Computed values

Q: What does r²SCAN give for V9W3Au6C8 in P31m?
A: The formation energy is -0.36 eV per atom.

Task: estimate the r2SCAN+rVV10 result for Ba3VSe5 in P-3c1.
Answer: formation energy -1.89 eV per atom

Task: estimate the r²SCAN result for B13C3N12 in P-6.
Answer: formation energy -1.09 eV per atom

Task: estimate the r²SCAN result for LiTeOF5 in P-1.
Answer: formation energy -2.20 eV per atom

Task: estimate the r2SCAN+rVV10 result for RbNi3In4 in R-3m.
Answer: formation energy -0.20 eV per atom

Q: What does r2SCAN+rVV10 give for Hg3CdO4 in C2?
A: The formation energy is -0.66 eV per atom.

Task: estimate the r2SCAN+U+rVV10 result for PbBiMn2AlO8 in Cm.
Answer: formation energy -1.97 eV per atom

Q: What does r²SCAN give for Hf6O11F2 in P-1?
A: The formation energy is -3.79 eV per atom.

Task: estimate the r2SCANh result for Sr15SnW8O40 in P1.
Answer: formation energy -2.87 eV per atom

Q: What does r2SCAN+rVV10 give for Ba6WO6F6 in R-3?
A: The formation energy is -3.49 eV per atom.

Task: estimate the r²SCAN result for LaY2Al5O12 in I41/acd.
Answer: formation energy -3.53 eV per atom

Task: estimate the r²SCAN result for Li15Mg3N7 in P3m1.
Answer: formation energy -0.55 eV per atom

Task: estimate the r²SCAN result for Ni43Au14BeSi in P3.
Answer: formation energy 0.03 eV per atom

Q: What does r²SCAN give for Ni12Si in Im-3?
A: The formation energy is 0.01 eV per atom.

Q: What does HSE give for In3GaP4 in I-42m?
A: The formation energy is -0.37 eV per atom.

Task: estimate the r²SCAN result for Zr7MoB16 in P6/mmm.
Answer: formation energy -0.96 eV per atom

Task: estimate the r2SCAN+rVV10 result for ZnSbO3F in Cm.
Answer: formation energy -1.89 eV per atom

Q: What does GGA-PBEsol give for KPtGa6 in P4/mmm?
A: The formation energy is -0.32 eV per atom.

Q: What does r²SCAN give for La7Mn5Os4O24 in P1?
A: The formation energy is -2.50 eV per atom.

Q: What does r²SCAN give for Zr4O in R-3?
A: The formation energy is -1.22 eV per atom.

Task: estimate the r²SCAN result for Sr5Cr2N6 in C2/c.
Answer: formation energy -0.97 eV per atom

Q: What does r²SCAN give for CaMg3Ni2H8 in P-1?
A: The formation energy is -0.36 eV per atom.

Task: estimate the r2SCANh result for SrAgAsO4 in Cmcm.
Answer: formation energy -1.82 eV per atom

Task: estimate the r2SCAN+rVV10 result for GdMg3(BF4)8 in P-1.
Answer: formation energy -3.29 eV per atom

Task: estimate the r²SCAN result for barium ruthenium trioxide in Cmcm.
Answer: formation energy -1.77 eV per atom

Q: What does r²SCAN give for Sc5In7Pb8 in I4/m?
A: The formation energy is -0.23 eV per atom.

Q: What does r²SCAN give for Mn9Ge in P4/m?
A: The formation energy is -0.05 eV per atom.

Q: What does r2SCAN+rVV10 give for Sr3IrO6 in R-3?
A: The formation energy is -2.33 eV per atom.

Q: What does r²SCAN give for CaTa2Re2Ru45Os6 in P-6m2?
A: The formation energy is 0.00 eV per atom.

Q: What does r2SCAN+rVV10 give for HgInAsSe in R3m?
A: The formation energy is -0.32 eV per atom.

Task: estimate the r²SCAN result for BaW4N6 in Pmm2.
Answer: formation energy -0.75 eV per atom

Task: estimate the r²SCAN result for Ti2TaPbC2Sb in P21/m.
Answer: formation energy -0.67 eV per atom